Computed values

LDA on r2SCAN+rVV10 geometries predicts that an MFM capacitor at V = 0 (film: Pca21 Hf0.5Zr0.5O2 (111), both electrodes: Ru (0001)) (6 cation planes thick, ordered alloy, hcp Ru strained to fit the film, abrupt single-domain model, polarization counted from cubic fluorite, with 1/2 O added and 1/2 H added for each outermost cation at its top interface, polarized toward the top interface) (remark: not checked against measurements; the film became distorted at an interface) has a shift in the top-electrode electron injection barrier, referenced to the stoichiometric interface of 0.53 eV. PBEsol on r2SCAN+rVV10 geometries predicts that the Pt(001)/P4mm-PbTiO3(001)/Pt(001) junction in short circuit (17 cation planes thick, ending in TiO2, fcc Pt strained to fit the film, abrupt single-domain model, with Nb in place of all the outermost cations at its top interface, polarized toward the top interface) (remark: not checked against measurements) has a shift in the top-electrode electron injection barrier, referenced to the stoichiometric interface of 0.39 eV. LDA on r2SCAN+rVV10 geometries gives a shorted capacitor of polar (Pca21) Hf0.5Zr0.5O2 (001) between W(110) electrodes (8 cation planes thick, ordered alloy, bcc W strained to fit the film, abrupt single-domain model, polarization counted from cubic fluorite, with W in place of all the outermost cations and 1 O added for each outermost cation at its top interface, polarized toward the top interface) (remark: not checked against measurements) a shift in the top-electrode electron injection barrier, referenced to the stoichiometric interface of -0.44 eV. LDA on r2SCAN+rVV10 geometries predicts that a shorted capacitor of tetragonal (P4mm) PbTiO3 (001) between SrO-ended SrRuO3(001) electrodes (17 cation planes thick, ending in TiO2, cubic perovskite SrRuO3 strained to fit the film, abrupt single-domain model, with Al in place of all the outermost cations at its top interface, polarized toward the top interface) (remark: not checked against measurements; carriers spilled into the film in r2SCAN+rVV10, so barriers and fields reflect a pinned band edge, not the interface; sensitive to spin in the reference capacitor; carriers spilled into the film in r2SCAN+rVV10, so barriers and fields reflect a pinned band edge, not the interface in the reference capacitor) has a shift in the top-electrode electron injection barrier, referenced to the stoichiometric interface of 0.87 eV. r2SCAN+rVV10 gives a polar Pca2_1 Hf0.5Zr0.5O2(001) slab between the Ti faces of two TiN(111) electrodes shorted together (8 cation planes thick, ordered alloy, rock-salt TiN strained to fit the film, abrupt single-domain model, polarization counted from cubic fluorite, with 1/6 O removed for each outermost cation at its top interface, polarized away from the top interface) (remark: not checked against measurements; the film became distorted at an interface; the reference film became distorted at an interface) a shift in the top-electrode electron injection barrier, referenced to the stoichiometric interface of -0.03 eV. r2SCAN+rVV10 predicts that the Al(111)/w-Al0.67Sc0.33N(0001)/Al(111) capacitor in short circuit (8 cation planes thick, ordered alloy with zigzag chains of the rarer cation, fcc Al strained to fit the film, abrupt single-domain model, with 1/3 N removed for each outermost cation at its top interface, polarized toward the top interface) (remark: not checked against measurements; an electrode reconstructed; an electrode reconstructed in the reference capacitor) has a shift in the top-electrode electron injection barrier, referenced to the stoichiometric interface of -0.60 eV. LDA on r2SCAN+rVV10 geometries gives an MFM capacitor at V = 0 (film: Pca21 Hf0.5Zr0.5O2 (001), both electrodes: Mo (110)) (8 cation planes thick, ordered alloy, bcc Mo strained to fit the film, abrupt single-domain model, polarization counted from cubic fluorite, with 1/6 O added for each outermost cation at its top interface, polarized away from the top interface) (remark: not checked against measurements) a shift in the top-electrode electron injection barrier, referenced to the stoichiometric interface of -0.15 eV.